DFT results

We ran r2SCAN molecular dynamics on the recoil ejection of Cl from the surface of aminated monoclinic HfO2(001), with 3.8 bridging NH2 and 3.8 bridging OH per nm², then modified (added HCl: 0.9 per nm²) (Cl atom 0.25 Å below the topmost atom, with 1 Cl-Hf bond to the surface, recoil along the outward surface normal, 1.06 nm² cell, 0 K) (remark: not checked against measurements; it probably comes clear as an ion, and the cost of making it neutral is counted) and found that its estimated outward kinetic energy of the ejected Cl atom after a recoil of 6.103 eV is 0.06 eV.